Computed values

Compound	Space group	System	Theory	Mean atomic volume [Å^3/atom]
AlIrTiMg	F-43m, no. 216	(001) biaxial strain, ε = +1.6%	MACE-MPA-0 (machine-learned potential)	15
CaBa2Si6	R-3, no. 148	-	DFT-r2SCAN	24
InZnTi4N2	P-6m2, no. 187	[1-100] axis strained uniaxially by -2%	DFT-HSE06	13
CuAu-ordered AlGaAs2	-	4 GPa	DFT-PBEsol	22